DFT results

[LAK on r2SCAN geometries] a-InGaZnO4 at a low density of 4.75 g/cm³, O atom (neighbours Ga at 1.88 Å (which has 4 O), In at 2.12 Å (5 O), In at 2.20 Å (5 O), In at 2.51 Å (5 O); 2.2 Å from the defect) at an O vacancy holding one H (charge +1; as H on metal; the missing O was bonded to 2 In and 1 Ga; nearest metals Ga at 1.8 Å, In at 2.3 Å, In at 2.4 Å, Ga at 3.3 Å and Zn at 3.4 Å) (remark: such values missed their lab check; a learned potential made the glass): ¹⁷O quadrupolar coupling constant C_Q = 2.53 MHz, quadrupolar asymmetry = 0.33